Tl2SnTe5 (I4/mcm), temperature: 300; Boltzmann equation in r²SCAN+rVV10; r2SCAN Boltzmann-equation mean phonon linewidth relative to frequency at room temperature: 13.31 %
Ba2Ge3O8 (P-3), (0001) surface; r²SCAN; ionization potential: 4.52 eV
antiperovskite Mg3BiN; r²SCAN+rVV10; shear modulus: 63 GPa; tensile modulus: 151 GPa
Mn6MoO12 (R-3); r²SCAN; net magnetization: 0.00 μB per atom
MnPd2 (Immm); r²SCAN; ρ: 9.97 g/cc; decomposition energy ΔE_d (compound minus competing phases): 47 meV per atom; atomization energy per atom: 4.22 eV per atom; electronic density of states at the Fermi level N(E_F): 0.38 per eV per atom
C2H6B2F2 (P-1), gap: G0W0; derived from HSE06, and from the Bethe-Salpeter equation (on r²SCAN's bands, from G0W0's gap), with any spin-orbit correction; first bright exciton energy with spin-orbit correction: 7.29 eV
Ti6O9(BO3)N (P-6); r²SCAN; net magnetization: 0.00 μB per atom
orthorhombic ZnGeN2 (Pna21), temperature: 300; HSE; BTE-predicted c-direction phonon thermal conductivity κ_ph at room temperature in HSE06: 68.18 W/(m·K)
Lu3BiIn4Te6Se2 (R-3m); r²SCAN; atomic volume: 32.4 Å³/atom
CaSiTeO6 (P312), temperature: 300; Boltzmann equation in the hybrid HSE06; HSE06 lattice thermal conductivity κ_lat at room temperature, averaged over x, y and z: 13.7 W/(m·K); lattice contribution to the thermal conductivity at room temperature, minimized over direction (Boltzmann equation, HSE06 hybrid functional): 5.85 W/(m·K); ratio of κ_L along the most conductive direction to that along the least conductive at room temperature (Boltzmann transport, HSE06): 3.03; mode-averaged relative phonon linewidth ⟨Γ/ω⟩ (HSE06 + BTE, 300 K): 0.90 %; wave-like tunneling fraction of κ_L at room temperature from the Boltzmann transport equation with HSE06: 1.00 %
CePd6O8 (Fm-3m); r²SCAN; K_0: 157 GPa
Bi2FeScO6 (Pc); r²SCAN+U; formation energy per atom: -2.07 eV per atom
CdZnGa3As3S2 (Pmn21); r²SCAN; shear modulus: 36 GPa; tensile modulus: 93 GPa
zinc-blende beryllium telluride, carriers: holes; a thermal average over PBEsol's bands (fitted to HSE06's, with spin-orbit coupling); conductivity effective mass of holes from the HSE06 band structure: 0.398 m_0
ScHf2B2N2 (P63/mmc), spin-orbit: if heavy; the Boltzmann equation for a metal (on r²SCAN's electron-phonon coupling, with PBEsol's spin-orbit correction); phonon-limited electrical resistivity at room temperature (r2SCAN, including any spin-orbit correction): 26.64 μΩ cm; electrical resistivity due to phonon scattering at room temperature along the least resistive direction: 22.37 μΩ cm; electrical resistivity anisotropy ratio (max/min): 1.92; electronic mean free path ℓ at room temperature from r²SCAN, with any spin–orbit coupling correction included: 7.2 nm; τ_Drude (300 K, r2SCAN, SOC-corrected where applicable): 11.1 fs; 300 K resistivity of 8-nm-wide square nanowires from r2SCAN, corrected for spin-orbit interaction where applicable: 38.1 μΩ cm
AgTe2 (P-3m1), wavelength: 633, thickness: 10; r²SCAN+D4; plasma energy (minimum over polarisation directions): 6.47 eV; intermediate-to-maximum principal plasma frequency ratio: 0.84; reflectance (633 nm): 85 %; plasmonic quality factor −ε_1/ε_2 at 633 nm: 2.09; lightness index L*: 94; a* value: -1
titanium diberyllide (P6/mmm), no spin; r²SCAN; ρ: 3.21 g/cc; atomization energy per atom: 4.26 eV per atom; electronic density of states at the Fermi level N(E_F): 0.586 per eV per atom; vs measured: TiBe2 (Fd-3m): density 3.23 g/cm³
BiInSe2 (R-3m); r²SCAN+rVV10; K_0: 41 GPa
AuScO2 (R-3m); r²SCAN; ρ: 8.24 g/cc; decomposition energy ΔE_d (compound minus competing phases): 18 meV per atom; atomization energy per atom: 5.71 eV per atom
MgCoB4 (Pbam); r²SCAN; shear modulus: 164 GPa; tensile modulus: 391 GPa
(100)-oriented Sn3TeS6 surface (C2); r²SCAN+rVV10; surface energy: 0.44 J m-2
CaPb4Te5 (I4/mmm), wavelength: 850, thickness: 600, diameter: 5, bias: 1.2, gap: HSE06, bands: hse06; a photodiode's simulation (drift-diffusion, with HSE06's gap and carriers and r²SCAN+rVV10's spectrum); photodiode 3 dB bandwidth: 47.29 GHz; QE at 850 nm: 100 %; bandwidth-efficiency product: 47.29 GHz; J_sat: 32501.2 A/cm²
Ag2Be6GaAlO10 (P-3m1), temperature: 300; Boltzmann equation in r²SCAN; average lattice thermal conductivity at room temperature from the Boltzmann transport equation with r2SCAN: 48.01 W/(m·K); κ_lat along the lowest-conductivity axis (T = 300 K, r²SCAN): 10.81 W/(m·K); ratio of the largest to the smallest principal lattice thermal conductivity at room temperature calculated with r2SCAN: 6.2; mean fractional phonon linewidth ⟨Γ/ω⟩ at room temperature from r²SCAN: 0.6 %; r2SCAN BTE coherent share of κ_lat at room temperature: 1.00 %
K5InSe4 (Pbca), temperature: 300; r²SCAN+rVV10; four-phonon scattering fraction for heat-carrying modes at room temperature from the Boltzmann transport equation with r2SCAN: 13.0 %; mean free path above which phonons carry half of the heat at room temperature (Boltzmann transport, r²SCAN): 4.1 nm